- α-cristobalite SiO<sub>2</sub>(101) with an F coverage of 4.9 nm⁻², ligand transfer F* + PCl3 → Cl* + PFCl2, which hands Cl to a top Si atom (originally bonded to 3 O and 1 F), simulation cell with a 1.63 nm² cross-section parallel to the surface: ωB97M-V//r²SCAN+rVV10 with a CCSD(T) cluster correction (remark: not checked against measurements) adsorption energy before reaction (negative if bound) -0.35 eV, net reaction energy including product desorption, relative to the separated reactants 0.25 eV, reaction energy before product desorption, relative to the separated reactants 0.02 eV, energy change on desorption of the gaseous product 0.23 eV